aqueous cleavage of the Si-F bond of Si(OSiH3)3-F (a cluster model of fluorinated SiO2) by H3PO4, associative attack at 1 molar etchant, with 3 more water molecules included explicitly; ωB97M-V/SMD//B3LYP-D4 (remark: this method missed its lab check); relative Gibbs energy of the intermediate adduct (25 °C, separated reactants taken as zero): 37.5 kJ/mol